Calculations on CoAlGe [Pnma, No. 62] with r2SCAN yield a ρ_calc of 6.18 g/cm3, an energy relative to the most stable decomposition products of 133 meV/atom, a cohesive energy E_c of 4.29 eV/atom and an electronic density of states at the Fermi level N(E_F) of 0.52 per eV per atom.
Calculations on Hg₂Cd₂ZnSe₅ [I-4m2, No. 119] with r2SCAN+rVV10 yield a ΔH_f of -0.5 eV/atom.
With PBEsol, we obtain for Ta6AlSb [Pm-3] a ΔH_f of -0.1 eV/atom.
Calculations on La₂ZnSb₄ [P-4m2, No. 115] with r2SCAN+rVV10 yield a V/N of 28 Å³ per atom.
Calculations on TlSe-type thallium indium disulfide [I4/mcm, No. 140] with r2SCAN+rVV10 yield a shear elastic modulus of 16 GPa and an E-modulus of 43 GPa.
Calculations on NaSr₃SbO₆ [R-3c, No. 167] with HSE06 yield a calculated E_g of 4.8 eV.
With HSE06, we obtain for glaserite tripotassium sodium disulfate a calculated E_g of 7.5 eV.
Calculations on BaMg₂Si₂O₇ [C2/c, No. 15] with r2SCAN yield a ΔH_f of -3.1 eV/atom.